SevenNet-l3i5 (machine-learned potential) predicts that MgCd₂Zn₃Te₆ (P3m1) has a lowest zone-center optical phonon frequency (negative if imaginary) of 19.87 1/cm.
SevenNet-0 (machine-learned potential) gives Zn₃ScInSe₆ (R3) a lowest zone-center optical phonon frequency (negative if imaginary) of 48.61 1/cm.
SevenNet-0 (machine-learned potential) predicts that MgAg2Zn6 (C2/m) has a lowest zone-center optical phonon frequency (negative if imaginary) of 36.81 1/cm.
SevenNet-0 (machine-learned potential) gives CoMn₇ (Fm-3m) (remark: not the ground state) a lowest zone-center optical phonon frequency (negative if imaginary) of 35.41 1/cm.
PBEsol gives CsLaS₂ (R-3m) (+0.8% (11-20) biaxial strain) a lowest zone-center optical phonon frequency (negative if imaginary) of 53.18 1/cm.
PBEsol gives CaMgLa₂O₅ (Immm) a lowest zone-center optical phonon frequency (negative if imaginary) of -158.5 1/cm.
SevenNet-0 (machine-learned potential) predicts that LiAuCl₂ (R-3m) has a lowest zone-center optical phonon frequency (negative if imaginary) of 72.06 1/cm.
SevenNet-l3i5 (machine-learned potential) gives Zr4FeAl2O (P-3m1) a lowest zone-center optical phonon frequency (negative if imaginary) of -162.4 1/cm.